Q: What does DFT-r2SCAN give for the Cd–Mg antisite pair in ordered Mg0.5Cd0.5GeP2 (I-4) (charge: 0)?
A: The energy cost of swapping two nearby atoms is 0.02 eV.

Task: estimate the r2SCAN+U result for the Ca–V antisite pair in Ca1 O10 V4 (Pmm2) (charge: 0).
Answer: energy cost of swapping two nearby atoms 1.81 eV